{"compound": "gaseous PbI4", "system": "name: lead tetraiodide", "method": "binary-encounter-Bethe (BEB) theory on Hartree-Fock orbitals with an ωB97M-V threshold", "remark": "not checked against measurements; too low, as an outer core shell is left out", "total electron-impact ionization cross section at 70 eV [Å²]": 24.9, "total electron-impact ionization cross section at 100 eV [Å²]": 22.4, "total electron-impact ionization cross section at 200 eV [Å²]": 16.0, "total electron-impact ionization cross section at 500 eV [Å²]": 8.64, "total electron-impact ionization cross section at 1000 eV [Å²]": 5.06}
{"compound": "gaseous GeOI2", "system": "name: diiodooxogermanium", "method": "binary-encounter-Bethe (BEB) theory on Hartree-Fock orbitals with an ωB97M-V threshold", "remark": "not checked against measurements", "total electron-impact ionization cross section at 70 eV [Å²]": 13.5, "total electron-impact ionization cross section at 100 eV [Å²]": 12.7, "total electron-impact ionization cross section at 200 eV [Å²]": 9.59, "total electron-impact ionization cross section at 500 eV [Å²]": 5.42, "total electron-impact ionization cross section at 1000 eV [Å²]": 3.23}